Calculated properties

[rev-vdW-DF2] Pb₃NbPO₈ (space group R3m, #160): electron effective mass m* = 0.67 mₑ
[DFT (PBE)] ordered HfS₀.₂₅Se₁.₇₅ (space group Cm, #8) (remark: doubtful: the gap is so narrow that the bands may be inverted): electron effective mass m* = 0.42 mₑ
[revTPSS] BaPbSn₂O₆ (barium lead tin oxide) (space group I4mm, #107): electron effective mass m* = 0.22 mₑ
[r2SCAN+D3(BJ)] CdSnPSb (space group R3m, #160) (remark: doubtful: the gap is so narrow that the bands may be inverted): electron effective mass m* = 0.04 mₑ
[PBE+D3(BJ)] LiBiCl₄ (lithium bismuth chloride) (space group C2/m, #12): electron effective mass m* = 0.78 mₑ
[vdW-DF-cx] tetragonal barium titanate, uniaxial [001] strain of +1%: electron effective mass m* = 0.59 mₑ [measured: unstrained BaTiO3 (P4mm): electron mass = 6.5 m_e]
[DFT (r2SCAN)] CdZnHf₄O₁₀ (cadmium zinc hafnium oxide) (space group Amm2, #38): electron effective mass m* = 0.50 mₑ
[PBE+D3(BJ)] Ca₄PI₅ (space group I4/mmm, #139): electron effective mass m* = 0.44 mₑ
[PBE+D3] BiBr₃ (bismuth bromide) (space group P-31m, #162): electron effective mass m* = 0.49 mₑ
[DFT (PBE)] fluorite zirconia, P = 6 GPa: electron effective mass m* = 0.78 mₑ
[DFT (PBEsol)] Li4TeO5 (space group P-1), -4.5% biaxial strain in the (010) plane: electron effective mass m* = 0.69 mₑ
[DFT (PBEsol)] YSi₂NbO₈ (space group I-4m2, #119) (remark: doubtful): electron effective mass m* = 2.12 mₑ